crystal & symmetry & case & functional & result & experiment \\
\hline
ordered Hf$_{0.5}$Zr$_{0.5}$N & P4/mmm & - & PBEsol & a 3.198 Å; unit-cell edge length c 4.527 Å; ρ$_{calc}$ 10.68 g/cc; mean nearest-neighbour distance 2.261 Å & - \\
InGaP2 & P3m1 & - & PBE & a 4.042 Å; unit-cell edge length c 6.676 Å; ρ$_{calc}$ 4.334 g/cc; mean nearest-neighbour distance 2.437 Å & - \\
LiBiO2 & R-3m & - & PBE & a 3.468 Å; unit-cell edge length c 15.88 Å; ρ$_{calc}$ 7.464 g/cc; mean nearest-neighbour distance 2.389 Å & - \\
ordered Ge$_{0.4}$Si$_{0.6}$ & Cm & - & PBEsol & a 12.97 Å; lattice parameter b 3.914 Å; unit-cell edge length c 9.583 Å; ρ$_{calc}$ 3.601 g/cc; mean nearest-neighbour distance 2.374 Å; interaxial angle β in the conventional cell 119.5 degrees & - \\
ordered MoSe$_{0.5}$S$_{1.5}$ & - & 2D sheet, uniaxial strain ε$_{xx}$ = +2.4%, x ∥ shortest lattice vector & PBEsol & a 3.247 Å; lattice parameter b 5.457 Å; mean nearest-neighbour distance 2.404 Å; geometric thickness (center to center of the outermost atoms) 3.252 Å; shortest Mo–X distance (X in the first shell) 2.377 Å; longest center-to-vertex distance in the Mo coordination polyhedron 2.526 Å & - \\
α-SnO & P4/nmm & (001)-plane biaxial strain: +1.5% & PBE+D3(BJ) & a 3.895 Å; unit-cell edge length c 4.709 Å; ρ$_{calc}$ 6.263 g/cc; mean nearest-neighbour distance 2.256 Å; shortest Sn–X distance (X in the first shell) 2.256 Å; longest center-to-vertex distance in the Sn coordination polyhedron 2.256 Å & unstrained SnO (P4/nmm): density 6.45 g/cm³ (given as specific gravity); unstrained SnO (tetragonal, P4/nmm): a = 3.802, c = 4.836 Å \\
cesium nickel fluoride Cs$_2$NiF$_6$ & Fm$\bar{3}$m & - & PBEsol & a 8.837 Å; ρ$_{calc}$ 4.220 g/cc; mean nearest-neighbour distance 2.095 Å & a = 8.92 Å (cubic) \\
PbSiP$_2$ & P3m1 & (0001)-plane biaxial strain: -0.8% & PBE+D3(BJ) & a 3.691 Å; unit-cell edge length c 8.490 Å; ρ$_{calc}$ 4.928 g/cc; mean nearest-neighbour distance 2.342 Å; shortest Pb–X distance (X in the first shell) 2.625 Å; longest center-to-vertex distance in the Pb coordination polyhedron 2.625 Å & - \\
rutile SnO$_2$ & P4$_2$/mnm & under 5 GPa & PBEsol & a 4.724 Å; unit-cell edge length c 3.203 Å; ρ$_{calc}$ 7.003 g/cc; mean nearest-neighbour distance 2.043 Å; average of the 6 shortest interatomic distances from the Sn site 2.055 Å & SnO2 (cassiterite, P42/mnm) at ambient pressure: density 6.99 g/cm³ (pure material); SnO2 (rutile type, P42/mnm) at ambient pressure: a = 4.75, c = 3.19 Å \\
zirconium niobium nitride ZrNb$_5$N$_6$ & R32 & under 6 GPa & PBEsol & a 5.144 Å; unit-cell edge length c 16.39 Å; ρ$_{calc}$ 8.482 g/cc; mean nearest-neighbour distance 2.170 Å; shortest Nb–X distance (X in the first shell) 2.158 Å; longest center-to-vertex distance in the Nb coordination polyhedron 2.197 Å & - \\
Li$_2$TaSbO$_6$ & R3 & under 9 GPa & PBE & a 5.073 Å; unit-cell edge length c 13.62 Å; ρ$_{calc}$ 6.769 g/cc; mean nearest-neighbour distance 1.941 Å & - \\
tin carbide SnC & P6$_3$mc & uniaxial [1$\bar{1}$00] strain of +3% & PBEsol & a 3.625 Å; unit-cell edge length c 11.56 Å; ρ$_{calc}$ 6.726 g/cc; mean nearest-neighbour distance 2.182 Å; shortest Sn–X distance (X in the first shell) 2.180 Å; longest center-to-vertex distance in the Sn coordination polyhedron 2.205 Å & - \\